crystal; space group; case; functional; remark; result
tetragonal RhNi₄Cu₁₅; P4/mmm, #123; Fe_Ni (site 2 of 2), with 12.5% iron; PBEsol; -; "average DOS within approximately ±0.4 eV of the Fermi level 0.763 states/eV per atom; spin polarization near the Fermi level -13.40 %; total magnetization of the cell 3.142 μ_B; largest on-site spin moment 2.757 μ_B"
tetragonal Mg₆VFeO₈; P4/mmm, #123; neutral Vac_Mg (site 1 of 3), supercell of 32 atoms; TASK; -; "average DOS within approximately ±0.4 eV of the Fermi level 0.238 states/eV per atom; spin polarization near the Fermi level 24.40 %; total magnetization of the cell 13.57 μ_B; largest on-site spin moment 3.933 μ_B"
monoclinic Y₆CuSe₃S₂; C2/m, #12; -; HSE06; -; average DOS within approximately ±0.4 eV of the Fermi level 0.322 states/eV per atom
B2 NiAl; -; Ag_Ni, 1/16 substitution; r2SCAN+rVV10; -; average DOS within approximately ±0.4 eV of the Fermi level 0.410 states/eV per atom
orthorhombic Zr₃HfTi₂GeSi₂; Amm2, #38; -; HSE06; -; average DOS within approximately ±0.4 eV of the Fermi level 0.423 states/eV per atom
monoclinic Pd₄Cu₃In₂; C2/m, #12; -; BEEF-vdW; -; average DOS within approximately ±0.4 eV of the Fermi level 0.357 states/eV per atom
orthorhombic Sc₂Zn₃In₃; Pmmm, #47; Nb_Sc, 1/8 substitution; vdW-DF3-opt1; -; average DOS within approximately ±0.4 eV of the Fermi level 0.435 states/eV per atom
rhombohedral Ba₂Pt₆GeAs; R-3m, #166; -; rev-vdW-DF2; -; average DOS within approximately ±0.4 eV of the Fermi level 0.406 states/eV per atom
monoclinic NiCu₃; C2/m, #12; -; r2SCAN+rVV10; doubtful: the average over energy may be far from the value at the Fermi level itself, and can even change the other way; average DOS within approximately ±0.4 eV of the Fermi level 0.466 states/eV per atom
orthorhombic Ni₄AuZn₃; Pmma, #51; neutral Au_Zn (site 2 of 3), supercell of 32 atoms; PBEsol; -; average DOS within approximately ±0.4 eV of the Fermi level 0.659 states/eV per atom
tetragonal BaAu₂AlSn; P4/nmm, #129; -; r2SCAN+SOC; -; average DOS within approximately ±0.4 eV of the Fermi level 0.434 states/eV per atom
HfZrFe4; F-43m; neutral Hf vacancy, 24-atom cell; PBEsol; -; "average DOS within approximately ±0.4 eV of the Fermi level 0.946 states/eV per atom; spin polarization near the Fermi level -6.82 %; total magnetization of the cell 22.93 μ_B; largest on-site spin moment 1.839 μ_B"
TiMo5PtAl; Pmm2; neutral Ti-on-Al antisite, 32-atom cell; HSE06; -; average DOS within approximately ±0.4 eV of the Fermi level 0.694 states/eV per atom
tetragonal ZrTiPd₂Cu₂Al₂; P-4m2, #115; Sc_Ti, 1/4 substitution; PBEsol; -; average DOS within approximately ±0.4 eV of the Fermi level 0.472 states/eV per atom
hexagonal MgRu₆As₄; P-6m2, #187; neutral V_Ru (11-fold site), supercell of 33 atoms; HISS; -; average DOS within approximately ±0.4 eV of the Fermi level 0.387 states/eV per atom
FeIrPt6; C2/m; Al substituting for Fe, 1 in 4; r²SCAN; -; "average DOS within approximately ±0.4 eV of the Fermi level 0.737 states/eV per atom; spin polarization near the Fermi level 2.58 %; total magnetization of the cell 15 μ_B; largest on-site spin moment 3.575 μ_B"
A15 V3Sn; Pm-3n; -; SCAN; -; average DOS within approximately ±0.4 eV of the Fermi level 1.244 states/eV per atom
rhombohedral HfTi₃VN₅; R3m, #160; Mn_V, 1/4 substitution; r²SCAN; doubtful: the cells may be in different spin or electronic states, so their differences needn't come from the stated change; "average DOS within approximately ±0.4 eV of the Fermi level 0.423 states/eV per atom; total magnetization of the cell 9.143 μ_B"
TiGa6; P63/mmc; -; LDA; -; average DOS within approximately ±0.4 eV of the Fermi level 0.410 states/eV per atom
W; Pm-3n; -; HISS; -; average DOS within approximately ±0.4 eV of the Fermi level 0.255 states/eV per atom
cubic PuO₂; Fm-3m, #225; -; PBEsol+SOC; doubtful; average DOS within approximately ±0.4 eV of the Fermi level 1.041 states/eV per atom
trigonal NbSnS₂Se₂; P-3m1, #164; neutral V_Se, supercell of 24 atoms; HSE12s; -; average DOS within approximately ±0.4 eV of the Fermi level 0.143 states/eV per atom
hexagonal Ti₆Si₂C; P-62m, #189; -; PBEsol; -; "average DOS within approximately ±0.4 eV of the Fermi level 0.545 states/eV per atom; E_mix (ref. Ti₂Si and Ti₂C, both P-62m) -75.08 meV per atom"
antiperovskite Sc₃InN; -; Li_In, 1/8 substitution; r²SCAN; -; average DOS within approximately ±0.4 eV of the Fermi level 0.458 states/eV per atom